We ran PBEsol at r2SCAN's lattice on the nitrogen–fluorine complex (NO–FO) in IGZO in P2/m (Ga and Zn ordered in rows, charge 0, C1 symmetry) and found that its mean distance from N to 2 Ga neighbours (for the defect's N) is 1.886 Å and its bond length F-Ga (at the defect) is 1.928 Å.